Calculated properties

Within HSE06 on r²SCAN+rVV10 geometries, zinc blende AlN with Ca on 25% of the cation sites and Zr on 25% of the cation sites (stress-free, one quasi-random Al24Ca12Zr12N48 cell) (remark: this method missed its lab check) is found to have a theoretical band gap (counting any defect levels) of 2.36 eV.
The reaction HfCp(NMe2)3 → C11H22HfN3* + H* (by C-H scission; HfCp(NMe2)3 = (cyclopentadienyl)tris(dimethylamido)hafnium) at a full inhibitor layer of 1-hexyne (bound by BuCCH → C6H9* + ½ H2; 6.3 per nm²), less one molecule per cell, on clean (0001) facet of Ru (cell footprint 1.57 nm², gas pressure set to 10 Pa) was studied in transition-state theory on r²SCAN+rVV10 (remark: not checked against measurements; from a constrained structure, not a true saddle; the final products' energy is unknown; with estimated vibrations), where its log₁₀ of the net reaction rate per surface site (s⁻¹) at 150 °C, side reactions ignored equals -56.5, its log₁₀ of the net reaction rate per surface site (s⁻¹) at 250 °C, side reactions ignored equals -47.0 and its log₁₀ of the net reaction rate per surface site (s⁻¹) at 350 °C, side reactions ignored equals -40.6.
a near-interface O vacancy with added NH, for a-Al2O3 on a-InGaZnO4 (z = 5.1 Å into amorphous Al2O3, with z = 0 at interface 1) was studied in HISS (remark: one site in one model; a nearby site is lower; a lower state of another sort isn't counted; a lower structure may be missing; not checked against measurements), where its binding energy (positive if bound) relative to a free NH radical, charge +2 before and after equals 2.09 eV, its binding energy relative to an isolated NH radical (positive if bound) with the Fermi level at the valence band maximum of amorphous InGaZnO4 equals 2.09 eV, its energy gained on binding a free NH radical with the Fermi energy at midgap in amorphous InGaZnO4 equals 2.38 eV and its energy gained on binding a free NH radical with the Fermi level at the bottom of the amorphous InGaZnO4 conduction band equals 5.93 eV.
Within a collision-limit estimate on CCSD(T)//PBE0-D3(BJ), the gas-phase reaction Ti(NMe2)(OiPr)3 → Ti(NMe2)(OiPr)2 + OiPr (remark: not checked against measurements) is found to have an upper-bound log10 k(p→∞) at 200 °C, with k in s⁻¹ of -27.0, an upper-bound log10 k(p→∞) at 300 °C, with k in s⁻¹ of -18.6 and an upper-bound log10 k(p→∞) at 400 °C, with k in s⁻¹ of -12.8.
Within r²SCAN+rVV10//rev-vdW-DF2, cyclo[CH(SiI3)CHCHCHCH]_ads → Cp_ads + SiI3_ads on IrSi(011) (Si termination, b < a < c) (remark: the same calculation in rev-vdW-DF2 missed its lab check) is found to have an activation energy from the adsorbed reactant of 1.39 eV and an ETS − E(gas-phase reactant) of -0.96 eV.
gaseous Nb(NtBu)Br2⁻ (triplet, anion of: dibromo(tert-butylimido)niobium) was studied in r²SCAN-D4//ωB97X-D3(BJ) (remark: the singlet is spin-contaminated, so the true gap may differ much), where its ΔE(triplet → singlet) excluding zero-point energy equals 0.12 eV.
gaseous SO2Cl (name: chlorodioxosulfur) was studied in binary-encounter-Bethe (BEB) theory on Hartree-Fock orbitals with an ωB97M-V threshold (remark: not checked against measurements), where its peak total electron-impact ionisation cross-section equals 7.56 Å² and its electron energy at the ionization cross section maximum equals 90 eV.
Within r²SCAN+rVV10, the reaction 1/2 O2(g) → O(surface) on O/Rh(100) with 20.9 O atoms nm⁻² adsorbed on the originally clean surface (surface unit cell of 1.15 nm²) (remark: this method missed its lab check; a rebuilt layer, which a real surface needn't reach; its electronic state is in doubt; r2SCAN+rVV10's magnetism here may be an artefact; this coverage is unstable against its neighbours, or a lower structure was missed) is found to have an integral reaction energy at this coverage, averaged from zero coverage of -1.59 eV and an average reaction energy from 13.9 per nm² to this coverage of -1.18 eV.
A C atom (in C2H6Al; bonded to 3 H and Al) of reacted AlMe2Cl (split into C2H6Al (on W) and Cl (on W)) on uncovered (110) face of tungsten (adsorbed at a surface density of 0.88 × 10¹⁴ per cm²) was studied in r²SCAN on r²SCAN+rVV10 geometries (remark: other products may be lower), where its ground-state QTAIM charge of C equals -0.78 e, its Bader charge on C in the core-hole state, including the charge of the hole equals -1.35 e and its ΔN_Bader of the adsorbate (core-hole state minus ground state, overestimates charge transfer) equals 0.74.
rutile TiO2 codoped with 1 In_Ti and 1 Ta_Ti per 8 f.u. (minimum-energy configuration among those examined, symmetry P1, at zero applied stress) was studied in HSE06 on r²SCAN+rVV10 geometries (remark: not checked against measurements; functionals give different space groups), where its theoretical band gap equals 3.59 eV.
Mo(CO)6 on a β-Si3N4(0001) substrate with OH and NH areal densities of 6.0 and 6.0 nm⁻², respectively (non-dissociative adsorption, θ = 0.67 nm⁻²) was studied in r²SCAN+rVV10 (remark: not checked against measurements; the surface is metastable, as it has a lower form), where its electronic adsorption energy ΔE_ads, exothermic negative equals -0.65 eV.
A Zn atom (bonded to 4 O at 1.88 to 2.07 Å) in a-InGaZnO (In:Ga:Zn = 5:1:6) (pristine structure from quench run 4) was studied in r²SCAN with semicore states (remark: such values missed their lab check; a learned potential made the glass), where its C_Q(⁶⁷Zn) equals -27.5 MHz.
Within ωB97M(2)//ωB97M-V, the gas-phase reaction ZrEt4 → ZrHEt3 + C2H4 (remark: not checked against measurements; the saddle lies below the separated products) is found to have an enthalpy of activation at 298 K (one step) of 89.6 kJ/mol.
An In atom (bonded to 6 O at 2.12 to 2.40 Å) in a-InGaZnO (In:Ga:Zn = 3:1:1) (pristine structure from quench run 4) was studied in HSE06 on r²SCAN geometries (remark: such values missed their lab check, which had only other elements; a learned potential made the glass), where its ¹¹⁵In quadrupole coupling C_Q (eQV_zz/h) equals 216 MHz.
Within LAK on r²SCAN geometries, an O atom (bonded to 2 In and 1 Ga; 3.48 Å from the defect) at interstitial H (charge -1; as H on metal; nearest metals Ga at 1.5 Å, Zn at 2.3 Å, Ga at 2.5 Å, Ga at 2.9 Å and Zn at 3.0 Å) in amorphous InGaZnO4 (remark: such values missed their lab check; a learned potential made the glass; the structure isn't a minimum in HSE06; usually not the lowest form at this charge) is found to have a ¹⁷O quadrupolar coupling constant C_Q of 1.60 MHz.
Within r²SCAN+rVV10, AlCl3 on Si(100)-(2×1) bearing an OH–H pair on every dimer in the same-side (non-alternating) arrangement along the row (non-dissociative adsorption, θ = 0.85 nm⁻²) (remark: some Bader basins are ill defined) is found to have an adsorbate net charge from Bader analysis of 0.01 e.
Within HSE06 + transition-state theory with a kT/h prefactor, regular aluminum-oxygen bond near the interface of amorphous Al2O3 on amorphous SiO2 (0.6 Å into the amorphous Al2O3 from interface 1, total charge 0, reaction: Al-O + H2O → Al-OH + H-O) (remark: one path at one site in one model; the bonds that change differ from those named; an end point may not be fully relaxed; more than one step, with one saddle converged; not checked against measurements) is found to have a common logarithm of the forward rate coefficient in s⁻¹, with zero-point correction, at 125 °C of -1.4 and a common logarithm of the forward rate coefficient in s⁻¹, with zero-point correction, at 400 °C of 4.7.
Within ωB97X-D3(BJ), the transition state of the gas-phase reaction SiCl3(CH2CH2CH3) + Si(OH)(CH3)(OSiH3)2 → Si(CH3)(OSiH3)2(OSiCl2(CH2CH2CH3)) + HCl (singlet path; second reactant: a molecular model of a silanol beside a methyl; surface modeled: a low-k organosilicate) is found to have a H-Cl distance (forming bond) of 1.78 Å and a Mayer bond order of the forming H-Cl bond of 0.33.
Within LAK on r²SCAN geometries, an In atom (bonded to 5 O at 2.06 to 2.47 Å) in amorphous In-Ga-Zn oxide (In:Ga:Zn = 2:1:1) (defect-free, quenched sample 1) (remark: such values missed their lab check, which had only other elements; a learned potential made the glass) is found to have a ¹¹⁵In quadrupole coupling C_Q (eQV_zz/h) of 279 MHz.
Within HSE06 hybrid DFT, the vacancy–Cl complex (v_Al–Cl_O) in alpha-Al2O3 in R-3c (charge -1, spin 1/2, about C1 symmetry, nucleus: Al with 6 O at 1.85 to 1.97 Å, 4.0 Å from the atom with the most spin) (remark: the isotropic part lacks core polarization) is found to have a smallest-magnitude principal component of A(²⁷Al) of 2.52 MHz, an aluminum-27 A-tensor principal value ranked second by magnitude of 2.62 MHz and a principal ²⁷Al hyperfine coupling of largest magnitude of 7.32 MHz.
Within ωB97M-V/SMD//B3LYP-D4, the aqueous cleavage of the Si-O bond of Si(CH3)(OH)2-OSiH3 (a cluster model of a low-k organosilicate) by water (helped by H2SO4) (3 further explicit waters, etchant at 1 mol/L, its parts already together, associative path) (remark: this method missed its lab check) is found to have an Eel(reactant complex) − Eel(separated reactants) of -41.9 kJ/mol, an electronic energy ΔE of the first TS (formation of the silicon-oxygen bond) with the isolated reactants as zero of 3.2 kJ/mol, an electronic energy of intermediate 1 (adduct) referenced to the infinitely separated reactants of -1.4 kJ/mol, an electronic energy of the second saddle point (H transfer) relative to the separated-reactant asymptote of 13.0 kJ/mol, a relative electronic energy of the second intermediate (adduct, separated reactants set to zero) of 7.2 kJ/mol and an electronic energy of transition state 3, where the silicon–oxygen bond breaks and hydrogen is transferred, relative to infinitely separated reactants of 15.8 kJ/mol.
The initial uptake of methoxo(methyl)bis(methylcyclopentadienyl)hafnium after the inhibitor butanethiol (100 Pa; a full layer wherever it stays) on clean Cu(111) vs. amorphous SiO2 with 4.1 OH/nm² (precursor pressure at the surface 10 Pa) was studied in transition-state theory on optB88-vdW//r²SCAN+rVV10 (no better than guessing on published processes) (remark: r2SCAN+rVV10 missed its lab check on sticking probabilities; first steps on ideal surfaces, not a film's selectivity; one patch of a glass that a learned potential made; the limits are for a further step that takes 1 s or no time; the reference surface relaxed to a lower form; the slab has a lower form; this approach missed its lab check on selectivity; uptake on Cu(111) is rough), where its lower bound on log10 of the ratio of uptake rates, Cu(111) to SiO2, at 150 °C equals -39.1, its lower bound on log10 of the ratio of uptake rates, Cu(111) to SiO2, at 250 °C equals -35.3, its upper limit of log10(R_Cu(111)/R_SiO2) for uptake at 150 °C equals -23.3 and its upper limit of log10(R_Cu(111)/R_SiO2) for uptake at 250 °C equals -20.3.
the gas-phase dissociation MoO2Cl(OtBu) → MoOCl(OtBu) + O was studied in B2GP-PLYP-D3(BJ)//ωB97X-D3(BJ) (remark: not checked against measurements), where its energy required to break the bond at T = 0 K equals 6.68 eV.
A Zn atom (bonded to 3 O and 1 H; to 4 O without the defect; 1.74 Å from the defect) at an O vacancy holding one H (charge -1; as H on metal; the missing O was bonded to 1 In, 1 Ga and 2 Zn; nearest metals Ga at 1.5 Å, In at 1.9 Å, Zn at 2.2 Å, In at 3.0 Å and In at 3.6 Å) in a-InGaZnO (In:Ga:Zn = 2:1:2) was studied in LAK on r²SCAN geometries (remark: such values missed their lab check; a learned potential made the glass; metals trap two of the electrons, and in HSE06 such forms are almost never as stable as charge +1), where its C_Q(⁶⁷Zn) equals 35.2 MHz.
An O vacancy with added N (charge -1; 6.2 Å into the amorphous InGa3Zn2O8 from the interface; nearest its centre are N at 0.0 Å, Ga at 1.9 Å and Ga at 1.9 Å) in a stack of amorphous HfO2/amorphous InGa3Zn2O8 heterostructure was studied in PBEsol on HSE06 geometries (remark: atoms' shifts narrowly missed their lab check; one small model of the interface; includes a wider rearrangement of the stack), where its initial-state Ga 2p BE shift due to the defect for the atom with the lower of 2 distinct values 1.9 Å from its center equals -0.55 eV, its defect-induced Ga 2p core-level binding energy shift (initial-state approximation, single atom at 1.9 Å from the defect centre, higher-valued of 2 groups there) equals -0.33 eV, its defect-induced initial-state Zn 2p core-level shift for one atom 2.1 Å from the defect center equals 0.33 eV, its defect-induced initial-state In 3d core-level shift for one atom 2.2 Å from the defect center equals -0.14 eV, its defect-induced initial-state O 1s core-level shift for one atom 2.9 Å from the defect center equals -0.23 eV and its initial-state O 1s BE shift due to the defect for the atom with the lower of 2 distinct values 3.0 Å from its center equals -0.34 eV.
Within BEEF-vdW on rescaled rev-vdW-DF2 geometries, Ti in place of one Si atom in the top plane of the Si-terminated tetragonal MoSi2(112) surface (remark: the same calculation in rev-vdW-DF2 missed its lab check on pure metals) is found to have a substitutional formation energy E_form (Ti supplied by solid titanium, Si removed to solid silicon) of -0.08 eV and a segregation energy E_seg with respect to the same type of site at a depth of 4.4 Å (negative if this site is favoured) of -0.71 eV.
Cu on Zn's site next to interstitial H in wurtzite ZnO in P63mc (charge +1, spin 1/2, about Cs symmetry, nucleus: Zn with 4 O at 1.96 to 1.98 Å, 3.37 Å from the atom with the most spin, mean of 2 alike) was studied in DD-PBE0 on HSE06 geometries, where its ⁶⁷Zn quadrupolar coupling constant CQ equals 5.76 MHz and its spin-up minus spin-down electron count in the atom's Voronoi cell equals 0.000 electrons.
the reaction Al(N(CH3)2)3F* → Al(N(CH3)2)3* + F* on Al-terminated RuAl(100) was studied in harmonic transition-state theory on r²SCAN+rVV10//rev-vdW-DF2 (remark: the same calculation in rev-vdW-DF2 missed its lab check on barriers), where its log10 of the forward rate constant in s⁻¹ at 200 °C equals 8.2, its log10 of the forward rate constant in s⁻¹ at 300 °C equals 9.1, its log10 of the forward rate constant in s⁻¹ at 400 °C equals 9.8 and its log10 of the reverse rate coefficient in s⁻¹ per surface site at 300 °C, for unit coverages of the reacting species equals 10.4.
the gas-phase reaction Sn(SiH3)4 → Sn(SiH3)3 + SiH3 was studied in CCSD(T)//PBE0-D3(BJ), where its bond strength as the dissociation enthalpy at T = 298 K equals 265.9 kJ/mol.
missing O atom with S added, near the boundary of amorphous HfO2 on amorphous In3GaZn2O8 (z = 0.5 Å into amorphous In3GaZn2O8, with z = 0 at interface 1) was studied in r2SCAN meta-GGA (remark: one site in one model; a lower structure may be missing; not checked against measurements), where its passivation reaction energy (negative if exothermic) exchanging atoms with orthorhombic S8 (Fermi level at mid-gap of amorphous In3GaZn2O8) equals -0.10 eV and its passivation energy by reaction with H2S and release of H2, negative if exothermic, Fermi level at midgap of amorphous In3GaZn2O8 equals 0.18 eV.
the electron-impact fragmentation of BH(OH) gas into the positive ion BH⁺ and the negative ion OH⁻ was studied in PBE0-D3(BJ)//ωB97X-D3(BJ) (remark: not checked against measurements), where its thermochemical onset at 0 K equals 13.77 eV.
Within r²SCAN+rVV10, Hf(OtBu)4 adsorbed on hydroxylated monoclinic ZrO2(-111), with 4.5 bridging OH per nm² (non-dissociative adsorption, θ = 0.56 nm⁻²) (remark: a bond of the surface opens) is found to have a shortest interfacial O-Zr bond, adsorbate O to substrate Zr of 2.23 Å, a shortest interfacial Hf-O bond, adsorbate Hf to substrate O of 2.17 Å, a shortest donor-H-to-acceptor distance in O-H···O hydrogen bonds from the surface of 1.91 Å, a largest change in Hf-O bond length on adsorption of 0.237 Å, a largest change in C-O bond length on adsorption of 0.057 Å and a largest C-C bond length change, adsorbed minus free molecule of 0.020 Å.